α-cristobalite SiO2(101) with 4.9 single silanols per nm², O atom (in C3H11HfO6Ti; bonded to Ti and Hf; accepting an H bond from O) of the adsorbed product of the step Hf-O-H* + Ti(OMe)4 → Hf-O-Ti(OMe)3* + MeOH (earlier: HfCl4 binds at O-H and loses Cl as HCl, then H2O replaces the grafted group's Cl with OH, releasing HCl (three times)), coverage 0.61 per nm²; HSE06 ΔSCF on r²SCAN+rVV10 geometries (remark: its lab check passed, but had no case like this; the product may have lower forms); O 1s binding energy (referenced to the vacuum level of the adsorbate-free surface, calibrated to one measured line) 536.17 eV; O 1s binding energy shift relative to the substrate peak -1.78 eV